DFT results

HISS+SOC gives Tl2HgSiSe4 (I-42m) (at 2 GPa) a calculated lowest direct band-gap energy E_dir of 1.175 eV.
CHGNet 0.3.0 (machine-learned potential) predicts that In6GaAs3Sb4 (Cm) (remark: without LO-TO splitting) has a highest optical phonon frequency at Γ of 155 cm^-1.
HSE06 hybrid DFT predicts that Ba2TaSnO6 (P4/mmm, tetragonal) (at p = 16 GPa) has a calculated band-gap energy of 0.00 eV.
r2SCAN meta-GGA predicts that Al3GaP2As2 (Amm2, orthorhombic) has a calculated band-gap energy of 1.58 eV.
DFT-LDA predicts that ZnGeO3 (Amm2) (+2% uniaxial strain along [010]) has a strain energy Es of 3.621 meV atom⁻¹ and an applied uniaxial stress (σ > 0 for tension) of 4.293 GPa.
DFT-LDA predicts that HfTa2S5Se (P3m1, trigonal) has a DOS within ~0.2 eV of EF of 0.443 states/eV per atom.
optB88-vdW gives ordered MgS0.2Se0.8 (R3m, rhombohedral) a V/N of 25.7 A^3/atom.
r2SCAN meta-GGA gives Cs2RbGaF6 (R-3, rhombohedral) (remark: doubtful) a bulk modulus K of 39 GPa.
DFT (PBEsol) predicts that Ta5V (Cmmm, orthorhombic) (ε_biax = +2.25% in the (010) plane) has a wavenumber of the lowest-lying optical phonon at the Brillouin zone centre (negative if imaginary) of 79.98 cm^-1.
PET-OMat-S (machine-learned potential) predicts that LaFeO3 (Imma, orthorhombic) has a wavenumber of the lowest-lying optical phonon at the Brillouin zone centre (negative if imaginary) of 87.46 cm^-1.
DFT (PBEsol) gives Hf2Ru6B (Fm-3m, cubic) (in the Nb2Ru6B lattice) a bulk resistivity at room temperature of 34.2 micro-ohm cm.
When unstrained LiNbO3 (R3c) is measured, the density is 4.64 g/cm³ (298 K). When unstrained LiNbO3 (trigonal R3c) is measured, a = 5.147, c = 13.856 Å (298 K). HSE06 hybrid DFT predicts that rhombohedral LiNbO3 (R3c, rhombohedral) (ε_biax = -1% in the (11-20) plane) has a lattice constant c of 13.71 angstrom, a density ρ of 4.729 g/cc, an average nearest-neighbor distance of 1.899 angstrom, a distance from lithium to the closest atom in its first coordination shell of 2.035 angstrom, a maximum distance from Li to its first-shell neighbors of 2.254 angstrom and a strain component in the direction normal to (11-20) of 0.627 %.